First-principles data

Gd1 Zn2 (Fd-3m) by DFT-PBEsol => lattice constant a 7.626 Å, density 8.626 g/cm³, mean distance to the nearest neighbour 2.851 Å
In5Ga3N4As4 (R3m) by DFT-r2SCAN => lattice constant a 3.792 Å, lattice constant c 75.79 Å, density 6.011 g/cm³, mean distance to the nearest neighbour 2.248 Å
Ge3 S4 Te2 (P3m1) by r²SCAN+D3(BJ) => lattice constant a 3.455 Å, lattice constant c 19.33 Å, density 4.997 g/cm³, mean distance to the nearest neighbour 2.533 Å, shortest distance from S to its first shell of neighbours 2.392 Å, longest distance from S to its first shell of neighbours 2.424 Å
Mn2 Ni2 Pd1 Pt1 (P4/mmm), at 2 GPa by DFT-PBEsol => lattice constant a 2.760 Å, lattice constant c 10.08 Å, density 11.44 g/cm³, mean distance to the nearest neighbour 2.518 Å, shortest distance from Pd to its first shell of neighbours 2.662 Å, longest distance from Pd to its first shell of neighbours 2.760 Å